{"formula": "MgSnF6", "sg": "R-3", "xc": "DFT-PBEsol", "second-order elastic constant C33 [GPa]": 76.72, "second-order elastic constant C44 [GPa]": 40.55, "polycrystalline P-wave velocity [km/s]": 3.744, "transverse wave speed cT in a polycrystalline solid [km/s]": 2.648, "elastic-constant Debye temperature TD [K]": 356.8}
{"formula": "Zr3TaIn2C2", "sg": "P3m1", "xc": "DFT-HSE06", "second-order elastic constant C33 [GPa]": 247.6, "second-order elastic constant C44 [GPa]": 97.80, "polycrystalline Poisson's ratio ν (Hill average)": 0.235, "polycrystalline P-wave velocity [km/s]": 5.624, "transverse wave speed cT in a polycrystalline solid [km/s]": 3.312, "elastic-constant Debye temperature TD [K]": 421.3}
{"formula": "KMgBiI6", "sg": "P312", "xc": "DFT-PBEsol", "second-order elastic constant C33 [GPa]": 9.60, "second-order elastic constant C44 [GPa]": 4.58, "polycrystalline Poisson's ratio ν (Hill average)": 0.323, "polycrystalline P-wave velocity [km/s]": 1.953, "transverse wave speed cT in a polycrystalline solid [km/s]": 1.000, "elastic-constant Debye temperature TD [K]": 95.19}
{"formula": "ordered Zn0.4Cd0.6S0.6Te0.4", "sg": "R3m", "xc": "DFT-r2SCAN", "second-order elastic constant C33 [GPa]": 99.33, "second-order elastic constant C44 [GPa]": 16.25, "polycrystalline Poisson's ratio ν (Hill average)": 0.340, "polycrystalline P-wave velocity [km/s]": 3.954, "transverse wave speed cT in a polycrystalline solid [km/s]": 1.947, "elastic-constant Debye temperature TD [K]": 217.9}
{"formula": "LaRhIn4Si2", "sg": "P4/mmm", "xc": "DFT-PBEsol", "second-order elastic constant C33 [GPa]": 126.9, "second-order elastic constant C44 [GPa]": 43.85, "polycrystalline Poisson's ratio ν (Hill average)": 0.346, "polycrystalline P-wave velocity [km/s]": 4.131, "transverse wave speed cT in a polycrystalline solid [km/s]": 2.005, "elastic-constant Debye temperature TD [K]": 240.6}
{"formula": "IrRuNi4Al6", "sg": "I4mm", "xc": "DFT-PBEsol", "second-order elastic constant C33 [GPa]": 249.4, "second-order elastic constant C44 [GPa]": 132.1, "polycrystalline Poisson's ratio ν (Hill average)": 0.291, "polycrystalline P-wave velocity [km/s]": 6.369, "transverse wave speed cT in a polycrystalline solid [km/s]": 3.457, "elastic-constant Debye temperature TD [K]": 497.1}
{"formula": "LaHBrI", "sg": "P-3m1", "xc": "rev-vdW-DF2", "second-order elastic constant C33 [GPa]": 26.73, "second-order elastic constant C44 [GPa]": 7.55, "polycrystalline Poisson's ratio ν (Hill average)": 0.236}
{"formula": "BaLuTe2F", "sg": "P4/mmm", "xc": "DFT (LDA)", "second-order elastic constant C33 [GPa]": 160.1, "second-order elastic constant C44 [GPa]": 20.30, "polycrystalline Poisson's ratio ν (Hill average)": 0.262, "polycrystalline P-wave velocity [km/s]": 3.859, "transverse wave speed cT in a polycrystalline solid [km/s]": 2.191, "elastic-constant Debye temperature TD [K]": 237.1}
{"formula": "ordered Hf3Zr0.5Ti0.5N", "sg": "P4/mmm", "xc": "DFT-PBEsol", "second-order elastic constant C33 [GPa]": 258.2, "second-order elastic constant C44 [GPa]": 99.27, "polycrystalline Poisson's ratio ν (Hill average)": 0.262, "polycrystalline P-wave velocity [km/s]": 4.845, "transverse wave speed cT in a polycrystalline solid [km/s]": 2.751, "elastic-constant Debye temperature TD [K]": 351.1}
{"formula": "PbTl2Se2O8", "sg": "R-3m", "xc": "DFT-r2SCAN", "second-order elastic constant C33 [GPa]": 52.71, "second-order elastic constant C44 [GPa]": 13.03, "polycrystalline Poisson's ratio ν (Hill average)": 0.362, "polycrystalline P-wave velocity [km/s]": 2.739, "transverse wave speed cT in a polycrystalline solid [km/s]": 1.275, "elastic-constant Debye temperature TD [K]": 167.9}
{"formula": "TaCo4Al5", "sg": "P4/mmm", "xc": "DFT-PBEsol", "second-order elastic constant C33 [GPa]": 270.4, "second-order elastic constant C44 [GPa]": 146.3, "polycrystalline Poisson's ratio ν (Hill average)": 0.246, "polycrystalline P-wave velocity [km/s]": 6.719, "transverse wave speed cT in a polycrystalline solid [km/s]": 3.902, "elastic-constant Debye temperature TD [K]": 559.2}
{"formula": "TaTi5Pt2", "sg": "P-4m2", "xc": "DFT-HSE06", "second-order elastic constant C33 [GPa]": 329.1, "second-order elastic constant C44 [GPa]": 70.63, "polycrystalline Poisson's ratio ν (Hill average)": 0.313, "polycrystalline P-wave velocity [km/s]": 5.291, "transverse wave speed cT in a polycrystalline solid [km/s]": 2.761, "elastic-constant Debye temperature TD [K]": 365.3}
{"formula": "Rh5TlAl4", "sg": "P4/mmm", "xc": "DFT-PBEsol", "second-order elastic constant C33 [GPa]": 280.2, "second-order elastic constant C44 [GPa]": 55.20, "polycrystalline Poisson's ratio ν (Hill average)": 0.323, "polycrystalline P-wave velocity [km/s]": 5.419, "transverse wave speed cT in a polycrystalline solid [km/s]": 2.772, "elastic-constant Debye temperature TD [K]": 383.5}
{"formula": "Sc5Sb4S", "sg": "I4/m", "xc": "DFT-r2SCAN", "second-order elastic constant C33 [GPa]": 167.9, "second-order elastic constant C44 [GPa]": 33.37, "polycrystalline Poisson's ratio ν (Hill average)": 0.245, "polycrystalline P-wave velocity [km/s]": 5.118, "transverse wave speed cT in a polycrystalline solid [km/s]": 2.975, "elastic-constant Debye temperature TD [K]": 341.2}
{"formula": "Hf6NO", "sg": "R-3", "xc": "DFT-PBEsol", "second-order elastic constant C33 [GPa]": 261.4, "second-order elastic constant C44 [GPa]": 98.84, "polycrystalline Poisson's ratio ν (Hill average)": 0.271, "polycrystalline P-wave velocity [km/s]": 4.492, "transverse wave speed cT in a polycrystalline solid [km/s]": 2.516, "elastic-constant Debye temperature TD [K]": 325.2}
{"formula": "V4PbC2As", "sg": "P-6m2", "xc": "DFT-PBEsol", "second-order elastic constant C33 [GPa]": 281.1, "second-order elastic constant C44 [GPa]": 94.57, "polycrystalline Poisson's ratio ν (Hill average)": 0.275, "polycrystalline P-wave velocity [km/s]": 5.999, "transverse wave speed cT in a polycrystalline solid [km/s]": 3.341, "elastic-constant Debye temperature TD [K]": 475.5}